DFT results

Task: estimate the HSE12 result for TiZr2C2 (No. 71) (biaxially strained by +2% in the (001) plane).
Answer: calculated band gap 0.0 eV